DFT results

* SiO2 on Si(001) under 1.5% biaxial compression, Si atom (bonded to 4 Si at 2.35 to 2.56 Å; 3.5 Å from the defect's centre; 7.6 Å into the Si from the interface) at a Si vacancy (charge 0; 7.7 Å into the Si from the interface) in a stack: PBEsol ΔSCF on HSE06 geometries (remark: atoms' shifts narrowly missed their lab check; one small model of the interface; the frozen core made Si's shifts 12% too large in test molecules) core-level Si 2p binding-energy shift (relative to the mean line inside the Si without the defect) 0.14 eV, initial-state part of the Si 2p shift (relative to the mean line inside the Si without the defect) 0.32 eV, final-state (screening) part of the Si 2p shift (relative to the mean line inside the Si without the defect) -0.18 eV
* β-Ga2O3, Tc-for-Ga substitution, charge +1, spin 3/2, on the Ga site with 6 O at a mean 2.00 Å, about Cs symmetry, nucleus: Ga with 4 O at 1.82 to 1.89 Å, 3.36 Å from the atom with the most spin: PBEsol on HSE06 geometries quadrupole coupling eQVzz/h of ⁶⁹Ga 19.0 MHz, net spin on the atom (in its Voronoi cell) 0.006 electrons
* pristine Rh(111), ordered monolayer of the thiol C10H5F17S (R-SH → RS* + ½ H2, R = 1H,1H,2H,2H-perfluorodecyl), 3.22 molecules per square nanometre, with 2 in the computational cell: BEEF-vdW on rev-vdW-DF2 geometries (remark: this kind of calculation missed its lab check; such changes were mostly too negative) change in work function on coating 0.06 eV
* Si-I, complex of substitutional Ge and a F interstitial, M_tot = 1 μ_B at q = 0, M_tot = 0 μ_B at q = -1, metastable state at q = -1: DD-r2SCAN (remark: one charge is never the lowest (negative U); it has rearranged away from the named sites; the pair isn't bound at some charges; one charge would lose its carrier to a band) transition level above valence band (0/-1) 1.18 eV, transition level below conduction band (0/-1) -0.03 eV
* Cu2Al3 in P-3m1, free-standing [2-1-10] NW (diameter 1.06 nm), wire stoichiometry Al15Cu10, 25 atoms in the 1D unit cell: r2SCAN (remark: magnetic here, unlike the bulk, perhaps spuriously; not relaxed again in its lowest spin state) mean change in bond length on relaxing from the ideal cut -0.6 %, largest distance between nuclei across the wire 10.0 Å
* interstitial Sc in organosilicate glass (SiCOH) with a methyl-to-Si ratio of 1, charge 0 e, most stable site in each amorphous cell, cell-averaged: r2SCAN (remark: not checked against measurements; the glass is a bond-switching model) solution energy (against bulk Sc) 1.34 eV, solution energy (against a free Sc atom) -2.67 eV
* interstitial O near the interface of amorphous HfO2 on amorphous InGaZnO4, 0.0 Å into the amorphous HfO2 from interface 1, bonded to 2 O at charge +2, bonded to 1 Ga + 1 Hf + 1 Zn at charge -2: HSE06 (remark: one site in one model; the glass itself may hold the carrier; its depth differs with its charge; this method missed its lab check) transition level above valence band of amorphous InGaZnO4 (+2/+1) 0.82 eV, transition level below conduction band of amorphous InGaZnO4 (+2/+1) 1.80 eV, transition level above valence band of amorphous HfO2 (+2/+1) 0.56 eV, transition level below conduction band of amorphous HfO2 (+2/+1) 4.99 eV
* layered hexagonal (held flat) ZnO with Se on 8.33% of the anion sites, stress-free, Zn48O44Se4 cell: PBEsol (remark: not checked against measurements) lattice constant a 3.449 Å, lattice constant c 4.713 Å
* gas-phase oxidative addition IrCp(CO) + HBr → IrHCpBr(CO): ωB97X-D3(BJ) Br-H distance (broken bond, in the product) 2.76 Å, Br-H Mayer bond order (broken bond, in the product) 0.02, Ir-Br distance (new bond in the product) 2.47 Å, Ir-Br Mayer bond order (new bond in the product) 0.77, Ir-H distance (new bond in the product) 1.57 Å, Ir-H Mayer bond order (new bond in the product) 0.86
* amorphous mixed oxide of indium, gallium and zinc in the atomic proportions 5:1:6, O atom (bonded to 3 In; 3.25 Å from the defect) at an O vacancy holding one H (charge -1; as H on metal; the missing O was bonded to 2 In and 1 Ga; nearest metals Ga at 1.6 Å, In at 1.7 Å, In at 2.4 Å, Zn at 3.3 Å and Zn at 3.7 Å): HSE06 on r2SCAN geometries (remark: such values missed their lab check; a learned potential made the glass; it may ionize in a larger cell; metals trap two of the electrons, and in HSE06 such forms are almost never as stable as charge +1) quadrupole coupling C_Q of ¹⁷O 4.65 MHz
* pristine monoclinic HfO2(-111), Cl atom (in Cl4Nb; bonded to Nb) of reacted NbCl5 (split into Cl4Nb (on Hf and O) and Cl (on Hf)), coverage = 0.76/nm2: r2SCAN ΔSCF on r2SCAN+rVV10 geometries (remark: not checked against measurements; other products may be lower) core-level Cl 2p3/2 binding-energy shift (relative to Cl bonded to Nb in gaseous NbCl5, a mean over 5 such atoms) -1.74 eV, initial-state part of the Cl 2p3/2 shift (relative to Cl bonded to Nb in gaseous NbCl5, a mean over 5 such atoms) -0.64 eV, final-state (screening) part of the Cl 2p3/2 shift (relative to Cl bonded to Nb in gaseous NbCl5, a mean over 5 such atoms) -1.10 eV
* alpha-Al2O3, complex of a Si-for-Al substitution and an O self-interstitial, charge +1, C1 symmetry, atom: the defect's O, with 1 O, 1 Si and 1 Al as neighbours: r2SCAN on-site force constant (stiffest axis, with all other atoms held) 50.2 eV/Å², on-site force constant (middle axis, with all other atoms held) 24.3 eV/Å², on-site force constant (softest axis, with all other atoms held) 6.24 eV/Å²